Calculated properties

Compound & Space group & Functional & Result \\
\hline
CeCrBO5 & C2/c & r2SCAN+U & hole effective mass along [001] 1.4 m_e; effective mass of holes in the b direction 21 m_e; effective mass of holes normal to the (100) plane 35 m_e \\
YWB4 & Pbam & DFT (r2SCAN) & energy separation ΔE to the next valence band 0.00 eV \\
NaTiO(PO4) & Pna21 & r2SCAN shifted to the HSE06 gap & direct absorption edge (α = 1 μm⁻¹) 5.07 eV; calculated optical absorption onset relative to E_g 0.03 eV; direct absorption edge (α = 10 μm⁻¹) 5.13 eV; direct optical absorption coefficient α at λ = 589 nm 0.00 per μm; photovoltaic efficiency limit of a 0.5 μm film from direct optical transitions 0.0 % \\
Sb3As & Pmm2 & r2SCAN+rVV10 & ε_2 at 0.5 eV excluding the intraband (Drude) term 104; ε_2 at 0.75 eV excluding the intraband (Drude) term 72; ε_2 at 1 eV excluding the intraband (Drude) term 65; ε_2 at 1.25 eV excluding the intraband (Drude) term 47; ε_2 at 1.5 eV excluding the intraband (Drude) term 43; ε_2 at 2 eV excluding the intraband (Drude) term 38 \\